Simulation summary

Within r²SCAN with HSE06 band edges, the H interstitial (H_i) in orthorhombic ordered Cd0.5Zn0.5S (Pmc2_1, orthorhombic) is found to have a (+/-) charge transition level above the VBM of 2.00 eV and a (+/-) charge transition level below the CBM of 0.62 eV.
the triclinic MgMnVP2O8F2 (01-1) surface (P-1, triclinic) (outermost layer F, subsurface O, Mg and F and, on the other side, outermost layer O, subsurface P) was studied in DFT-r2SCAN, where its mean surface excess energy per unit area equals 0.86 J/m^2 and its average isotropic surface stress (positive = tensile) equals 1.4 N/m.